DFT results

| formula | symmetry | system | functional | remark | result |
|---|---|---|---|---|---|
| gaseous HfOF2 | - | name: difluorooxohafnium | r2SCAN-D4//ωB97X-D3(BJ) | not checked against measurements | first vertical ionization energy 10.86 eV; adiabatic ionization energy 10.11 eV; VEA 1.94 eV; adiabatic electron affinity (EA_a) 1.98 eV; vertical detachment energy of the anion 2.11 eV |
| H2Se on Ru(0001) precovered with 0.25 ML O in hcp sites, (2×2) cell | - | coverage 0.99 per nm², intact | rev-vdW-DF2 | at best metastable, as a reacted form is lower in r2SCAN+rVV10 | d_min(Se_ads-Ru_surf) 2.53 Å |
| α-Al2O3 | R-3c | Si on Al's site, charge +1, atom: Al with 6 O at 1.83 to 2.00 Å, 2.6 Å from the defect | PBEsol ΔSCF on r2SCAN geometries | such values missed their lab check, which had only other elements | Al 2p binding energy shift with respect to the pristine bulk 0.50 eV |
| gaseous W(PF3)3⁺ | - | cation of: tris(trifluorophosphine)tungsten | ωB97M-V//ωB97X-D3(BJ) | - | lowest-energy spin multiplicity 2 |
| Si-N bond-breaking reaction in wet etching of silicon nitride (modeled as a Si(NHSiH3)2F-NHSiH3 cluster) by aqueous HF2⁻ with NH4⁺ | - | 3 further explicit waters, etchant at 1 mol/L, its parts already together, associative path | ωB97M-V/SMD//B3LYP-D4 | this method missed its lab check; ωB97M-V's Si-N barriers are far below those from measured etch rates | gas-phase ΔE_el part of the activation Gibbs energy at 25 °C -11.9 kJ mol⁻¹; implicit solvation term in ΔG‡ (25 °C) -5.6 kJ mol⁻¹; zero-point component ΔE_ZPE of the Gibbs activation energy at 25 °C 9.0 kJ mol⁻¹; thermal enthalpy correction to ΔG‡ (excluding ZPE) at 25 °C -2.8 kJ mol⁻¹; entropy correction (-TΔS) to the Gibbs activation energy at 25 °C 60.4 kJ mol⁻¹ |
| amorphous Ga-Zn oxide (Ga:Zn = 1:5) | - | Zn atom (neighbours O at 1.89, 1.99 and 2.08 Å; H at 1.56 Å; nearest metal Zn at 2.80 Å; 1.56 Å from the defect) at an O vacancy holding one H (charge -1; as H on metal; the missing O was bonded to 4 Zn; nearest metals Zn at 1.7 Å, Zn at 2.1 Å, Zn at 2.2 Å, Zn at 2.7 Å and Ga at 3.1 Å) | HSE06 ΔSCF on r2SCAN geometries | not checked against measurements; a learned potential made the glass; it may ionize in a larger cell; metals trap two of the electrons, and in HSE06 such forms are almost never as stable as charge +1; without the cell's charged background, about 0.2 eV higher per unit of positive charge | zinc 2p core-level binding energy minus its mean value in the film without defects -0.40 eV |
| CH3NH* dissociation to CH3* + NH* on Si-terminated TiSi2 (C54) (111) | - | - | rev-vdW-DF2 | this method missed its lab check | reaction barrier measured from the adsorbed reactant 1.83 eV |
| clean copper (111) surface | - | ordered monolayer of the alkyne C12H5F17 (R-C≡CH → RCC* + ½ H2, R = 1H,1H,2H,2H-perfluorodecyl), 3.64 molecules per nm², 2 per cell | rev-vdW-DF2 | this kind of calculation missed its lab check | ML thickness (top atom of uncoated substrate to top atom of film, leaving out H) 14.0 Å |
| missing Si atom close to the Si3N4/Si(001) heterointerface | - | 9.3 Å into the Si from interface 2, at a site bonded to 4 Si | HSE06 | one site in one model; this method missed its lab check | 29Si isotropic hyperfine interaction at the main spin-bearing atom, charge state +1 -239.9 MHz |
| an adlayer of acac on Ni-terminated δ-Ni2Si(100) (axes b < a < c) | - | 1.05 nm² cell, acac: acetylacetonate | optB88-vdW//rev-vdW-DF2 | not checked against measurements; a forced packing, past saturation | average formation energy per adsorbate at a coverage of 4.8 nm⁻², relative to gas-phase CH4, H2O and H2 4.90 eV |
| gas-phase silylation reaction SiBr4 + SiH4 → SiH3SiBr3 + HBr | - | - | ωB97X-D3(BJ) | - | S(products) − S(reactants) at 298 K and 1 bar 22.9 J/(mol K); change in zero-point energy on reaction -2.7 kJ mol⁻¹ |
| bare monoclinic HfO2(-111) | - | C atom (bonded to 3 H and N; C-N 1.45 Å; one of 7 alike) of intact adsorbed Hf(NMe2)4, coverage 0.76 per nm² | HSE06 ΔSCF on r2SCAN+rVV10 geometries | not checked against measurements | C 1s core-electron binding energy shift (ΔCEBE) relative to C coordinated by 3 H and one N in the free TDMAH molecule -0.41 eV |
| bixbyite In2O3 | - | point defect P_O, net spin 1 μB at charge +4 and 0 μB at charge +3 | HISS | it has rearranged away from the named sites; one charge is never the lowest (negative U); such values missed their lab check | Franck–Condon shift d_FC in charge state +4, from the geometry of charge state +3 1.28 eV; Franck–Condon shift d_FC in charge state +3, from the geometry of charge state +4 1.00 eV |
| gaseous SiBr(NMe2)2 | - | name: bromobis(dimethylamido)silicon | B2GP-PLYP-D3(BJ)//ωB97X-D3(BJ) | not checked against measurements | first vertical ionization energy 7.05 eV; adiabatic ionization energy 5.71 eV; VEA 0.73 eV; adiabatic electron affinity (EA_a) 1.70 eV; vertical detachment energy of the anion 2.69 eV |
| cross-layer O_SV_S complex in suspended monolayer 2H-MoS2 | - | - | rev-vdW-DF2 | such values missed their lab check | charge-state transition level (+1/0) referenced to the VBM -0.21 eV; charge-state transition level (+1/0) under the CBM 1.94 eV; (+1/0) charge transition level relative to the vacuum level -6.37 eV; charge-state transition level (0/−1) referenced to the VBM 1.62 eV; charge-state transition level (0/−1) under the CBM 0.11 eV; (0/-1) charge transition level relative to the vacuum level -4.54 eV |
| H2S at the mono-H-terminated Si(111) surface, one H per topmost Si | - | coverage 0.87 per nm², intact | RPA@PBEsol//r2SCAN+rVV10 | not checked against measurements | adsorption energy (negative if bound) -0.09 eV |
| amorphous phase of In-Ga-Zn-O with 1:3:6 cation stoichiometry | - | O atom (neighbours Ga at 1.87 Å (which has 4 O), Zn at 1.98 Å (4 O), Ga at 2.21 Å (4 O), Zn at 2.21 Å (4 O), Zn at 2.49 Å (5 O); 2.88 Å from the defect) at an O vacancy (charge +1; the missing O was bonded to 1 Ga and 2 Zn; nearest metals Zn at 1.8 Å, Ga at 1.8 Å, Ga at 2.8 Å, Zn at 2.9 Å and Zn at 3.4 Å) | HSE06 on r2SCAN geometries | not checked against measurements; a learned potential made the glass; it may ionize in a larger cell; this form is never the stable one in HSE06 | isotropic component of the ¹⁷O hyperfine tensor -70.1 MHz; principal ¹⁷O HFCC (smallest in magnitude) -63.5 MHz; ¹⁷O hyperfine principal value (intermediate in magnitude) -63.8 MHz; largest-magnitude ¹⁷O A-tensor principal component -83.0 MHz |
| gas-phase reaction Ru(C2H5)Cp(CO)2 + Si(OH)(CH3)(OSiH3)2 → Ru(OSi(CH3)(OSiH3)2)Cp(CO)2 + C2H6 | - | second reactant: a molecular model of a silanol beside a methyl; surface modeled: a low-k organosilicate | PBE0-D3(BJ)//ωB97X-D3(BJ) | not checked against measurements | reaction enthalpy ΔH_r (298 K) -15.9 kJ mol⁻¹ |
| Ba3Pt4Al4 | Cmcm | r2SCAN structure, axes b < a < c | r²SCAN | - | ballistic conductance per unit area across the (001) plane 0.286 ×10¹⁵ S/m²; ballistic conductance per unit area across the (100) plane 0.271 ×10¹⁵ S/m²; ballistic conductance per unit area across the (010) plane 0.217 ×10¹⁵ S/m²; ballistic conductance per unit area across the (110) plane 0.247 ×10¹⁵ S/m²; ballistic conductance per unit area across the (101) plane 0.285 ×10¹⁵ S/m²; ballistic conductance per unit area across the (011) plane 0.254 ×10¹⁵ S/m² |
| hydroxylated monoclinic ZrO2(-111) with 4.5 bridging OH nm⁻² | - | bis(ethylbenzene)molybdenum adsorbed, 1.33 nm² cell | optB88-vdW//r2SCAN+rVV10 | not checked against measurements | molecular adsorption energy (negative if bound) -1.26 eV |
| periodic (001) heterostructure of rutile-structured TiO2 and ZrO2 | - | 3 and 1 cation planes in turn, stress-free, space group Imma, the ideal rutile cell's axes a ≤ b, single domain at 0 K and fixed strain | GGA-PBEsol | the same calculation in r2SCAN+rVV10 missed its lab check; undoped rutile TiO2 comes out much too soft | lowest principal static k-value 35.8; middle principal value of the diagonalised static permittivity tensor 102; max. principal static k-value 307 |
| the transition state of the gas-phase oxidative addition Ru(dmbd)(CO)2 + H2O → RuH(dmbd)(OH)(CO)2 | - | singlet path; dmbd: 2,3-dimethylbutadiene | ωB97X-D3(BJ) | - | breaking O–H bond length 1.56 Å; O-H Mayer bond order (breaking bond) 0.23; Ru···O separation in the nascent bond 2.14 Å; Mayer bond order between the bond-forming Ru and O atoms 0.62; Ru···H separation in the nascent bond 1.59 Å; Mayer bond order between the bond-forming Ru and H atoms 0.63 |
| monoclinic (P21/c) ZrO2 with Sm on 18.8% of the cation sites and compensating vacancies on 4.69% of the O sites | - | stress-free, one quasi-random Zr26Sm6O61 cell | HSE06 | not checked against measurements; 4f levels left out | calculated band gap (counting any defect levels) 5.27 eV |
| one tantalum atom on an unsupported 1T-TiS2 monolayer with two sulfur vacancies, one on each side, at the closest possible distance | - | - | RPBE on r2SCAN+rVV10 geometries | not checked against measurements; the empty opening is metastable; assumes that the spin changes freely; a lower state that displaces an atom of the sheet isn't counted | through-plane migration barrier across the sheet from the deepest site 2.00 eV |
| interstitial oxygen in amorphous InGaZnO4 | - | at a site where it rests at charge 0 as a peroxide ion, with O bonded to Ga at 1.86 Å, Ga at 2.25 Å, and O bonded to Zn at 1.92 Å | HSE06 | a learned potential made the glass; not checked against measurements, and a related check on crystals missed; the RPA puts such levels lower in energy; one site in one model; includes a lasting rearrangement of the glass | charge-state transition level (0/−2) under the CBM 1.27 eV |
| second intermediate species formed as HBr splits the indium–antimony bond of InCl2(H2O)-SbH2 (a cluster mimicking InSb) in aqueous solution | - | 3 further explicit waters, etchant at 1 mol/L, its parts already together, a path on which the metal first binds the new group; at this point: with the bond whole and a new group other than water on the metal | ωB97M-V/SMD//B3LYP-D4 | - | Wiberg bond order (WBO) of the indium–antimony bond to the leaving group 0.47; partial charge on the central In from IAO population analysis 1.02 e; q_IAO(leaving Sb) 0.52 e; Wiberg index of the In–Br bond just formed 0.67 |
| GaH(OH)⁻(g) → GaH⁻(g) + OH(g) | - | - | ωB97M-V//ωB97X-D3(BJ) | not checked against measurements | D(0 K) 4.23 eV |
| tetragonal YC2 | I4/mmm | r2SCAN structure | r2SCAN with spin–orbit coupling | - | ballistic conductance per unit area across the (001) plane 0.824 ×10¹⁵ S/m²; ballistic conductance per unit area across the (100) plane 0.658 ×10¹⁵ S/m²; ballistic conductance per unit area across the (110) plane 0.606 ×10¹⁵ S/m²; ballistic conductance per unit area across the (101) plane 0.709 ×10¹⁵ S/m²; ballistic conductance per unit area across the (111) plane 0.648 ×10¹⁵ S/m² |
| gaseous RuH(O)3(OH) | - | - | ωB97X-D3(BJ) | a species has a lower, rearranged form | molecular dipole moment 0.79 D |
| adsorbed CHC(O)CHC on Mo(110) | - | - | r2SCAN+rVV10//rev-vdW-DF2 | the same calculation in rev-vdW-DF2 missed its lab check | ΔE_f (vs. CH4(g), H2O(g), H2(g)) 3.59 eV |
| product complex of the gas-phase ligand exchange NbCl5 + Al(N(CH3)2)3 → Nb(N(CH3)2)Cl4 + Al(N(CH3)2)2Cl | - | singlet | PW6B95-D3(BJ)//ωB97X-D3(BJ) | not checked against measurements | H(298 K) − ΣH(free reactants, 298 K) -162.9 kJ mol⁻¹ |
| D03 AlCu3 | - | (110) top surface, current in that plane and perpendicular to [1-10], single crystal with fully diffuse surfaces | r2SCAN + a Boltzmann size-effect model | not checked against measurements; its bulk resistivity comes from a calculation that missed its lab check; the phonons aren't converged; the lattice has imaginary phonons at 295 K in one or more functionals | 295 K resistivity of a square nanowire, 5 nm × 5 nm cross-section 15.6 μΩ cm; 295 K resistivity of a square nanowire, 10 nm × 10 nm cross-section 10.1 μΩ cm; 295 K resistivity of a square nanowire, 20 nm × 20 nm cross-section 7.22 μΩ cm |